Simulation summary

Compound, Space group, System, Theory, Result
Mo2NbSe2Te4, "P3m1, trigonal", -4.5% biaxial strain in the (0001) plane, r²SCAN+rVV10, density of states within about 0.2 eV of the Fermi energy 0.431 states/eV per atom; energy difference ΔE with respect to the unstrained lattice 55.54 meV/atom; avg. in-plane stress (+ = tension) -8.550 GPa
Cs2KRuH6, Fm-3m, -, r²SCAN+SOC, density of states within about 0.2 eV of the Fermi energy 0.731 states/eV per atom; max. atomic spin moment ms 0.948 μ_B; maximum absolute local orbital moment 0.336 μ_B
Cu4Sn, I4/m, +1.6% biaxial strain in the (001) plane, mBEEF, density of states within about 0.2 eV of the Fermi energy 0.249 states/eV per atom; avg. in-plane stress (+ = tension) 1.480 GPa
LaPtIn3, I4mm, "+2% biaxial strain in the (001) plane, other dimensions held", HSE06, density of states within about 0.2 eV of the Fermi energy 0.398 states/eV per atom; energy difference ΔE with respect to the unstrained lattice 9.022 meV/atom; avg. in-plane stress (+ = tension) 2.743 GPa
Ga2PtLi, "Fm-3m, cubic", -, LDA, density of states within about 0.2 eV of the Fermi energy 0.222 states/eV per atom; mean Fermi velocity ⟨vF⟩ 10.81 10⁵ m/s
OsTl2, I4/mmm, -, TM, density of states within about 0.2 eV of the Fermi energy 0.933 states/eV per atom; mean Fermi velocity ⟨vF⟩ 3.075 10⁵ m/s
Al4Ga2PdLa, "P4/mmm, tetragonal", -, WC, density of states within about 0.2 eV of the Fermi energy 0.242 states/eV per atom
In2Cu2Co, "P3m1, trigonal", at 8 GPa, MVS, density of states within about 0.2 eV of the Fermi energy 0.664 states/eV per atom; near-EF spin polarization -53.04 %
PtGe2, Fm-3m, -, r2SCAN, density of states within about 0.2 eV of the Fermi energy 0.372 states/eV per atom; mean Fermi velocity ⟨vF⟩ 8.085 10⁵ m/s
ScLaSi2, Amm2, -, BLYP, density of states within about 0.2 eV of the Fermi energy 0.862 states/eV per atom; mean Fermi velocity ⟨vF⟩ 2.440 10⁵ m/s
D022 Ni3Ta, "I4/mmm, tetragonal", -, r2SCAN, density of states within about 0.2 eV of the Fermi energy 0.364 states/eV per atom; mean Fermi velocity ⟨vF⟩ 4.521 10⁵ m/s; orientationally averaged unscreened plasma frequency 4.361 eV; basal-plane Drude plasma energy ħω_p 4.506 eV; ωp ∥ c 4.056 eV; direction-averaged ρλ 13.24 10⁻¹⁶ Ω m²
CdCu4Ca, "F-43m, cubic", -, LDA, density of states within about 0.2 eV of the Fermi energy 0.579 states/eV per atom
TiSn2Se6, "C2/m, monoclinic", -, HSE06, density of states within about 0.2 eV of the Fermi energy 0.084 states/eV per atom
ErTeF, "P4/nmm, tetragonal", -, HSE06, density of states within about 0.2 eV of the Fermi energy 1.417 states/eV per atom; near-EF spin polarization -69.92 %; max. atomic spin moment ms 2.535 μ_B
MgEu4Se2Te3, "R3m, rhombohedral", -, PBEsol, density of states within about 0.2 eV of the Fermi energy 1.565 states/eV per atom; near-EF spin polarization 95.82 %; max. atomic spin moment ms 6.835 μ_B
Sc3P2Se, "Immm, orthorhombic", -, OFR2, density of states within about 0.2 eV of the Fermi energy 0.293 states/eV per atom
Sr3CuAg2As3, R32, "-3% biaxial strain in the (10-10) plane, other dimensions held", r²SCAN+rVV10, density of states within about 0.2 eV of the Fermi energy 0.140 states/eV per atom; energy difference ΔE with respect to the unstrained lattice 20.32 meV/atom; avg. in-plane stress (+ = tension) -4.853 GPa
Hf2Zn2Sn, Cmmm, -, vdW-DF3-opt1, density of states within about 0.2 eV of the Fermi energy 0.442 states/eV per atom
Ga2Zr, "P6/mmm, hexagonal", +4.5% shear strain between [0001] and [11-20], r2SCAN, density of states within about 0.2 eV of the Fermi energy 0.173 states/eV per atom; energy difference ΔE with respect to the unstrained lattice 9.403 meV/atom; stress in shear 3.786 GPa
ZnAgPd2, "Fm-3m, cubic", -, HSE06, density of states within about 0.2 eV of the Fermi energy 0.136 states/eV per atom
CsCl-type AlRh, -, "-3% biaxial strain in the (110) plane, other dimensions held", r2SCAN, density of states within about 0.2 eV of the Fermi energy 0.236 states/eV per atom; mean Fermi velocity ⟨vF⟩ 6.215 10⁵ m/s; energy difference ΔE with respect to the unstrained lattice 41.52 meV/atom; avg. in-plane stress (+ = tension) -18.22 GPa
AgVZr, "P4/nmm, tetragonal", -, r2SCAN, density of states within about 0.2 eV of the Fermi energy 0.817 states/eV per atom
Pd3CoFe2, "P2/m, monoclinic", -, r2SCAN, density of states within about 0.2 eV of the Fermi energy 0.595 states/eV per atom; near-EF spin polarization -60.31 %; max. atomic spin moment ms 3.333 μ_B
Co2ZrSr, "P4/mmm, tetragonal", on the lattice of CaZrCo2, r2SCAN, density of states within about 0.2 eV of the Fermi energy 0.587 states/eV per atom; mean Fermi velocity ⟨vF⟩ 4.602 10⁵ m/s; near-EF spin polarization 1.27 %; max. atomic spin moment ms 1.208 μ_B